Computed values

the C₂H₂ adsorption complex on an isolated two-dimensional MoS₂ single layer (coverage 0.72 per nm², intact) was studied in r²SCAN+rVV10, where its deformation energy of the surface equals 0.00 eV, its adsorbate contribution to the deformation energy equals 0.00 eV, its interaction energy of the deformed adsorbate and surface equals -0.16 eV, its change in nonlocal dispersion energy on adsorption equals -0.11 eV, its change in zero-point vibrational energy on adsorption equals 0.01 eV and its highest adsorbate harmonic frequency equals 3510 cm^-1.